formula	case	method	remark	O 1s core-level binding energy shift relative to the O average in the defect-free film [eV]
amorphous InGaZnO4 of low density (4.75 g/cm³)	O atom (neighbours In at 2.13 Å (which has 4 O), In at 2.13 Å (5 O), Zn at 2.17 Å (4 O), In at 2.27 Å (5 O); 2.28 Å from the defect) at an O vacancy (charge +2; the missing O was bonded to 3 In and 1 Ga; nearest metals In at 2.4 Å, In at 2.6 Å, Ga at 2.7 Å, In at 3.0 Å and Zn at 3.6 Å)	HSE06 ΔSCF on r2SCAN geometries	not checked against measurements; a learned potential made the glass; the structure isn't a minimum in HSE06; includes a lasting rearrangement of the glass; without the cell's charged background, about 0.2 eV higher per unit of positive charge	0.31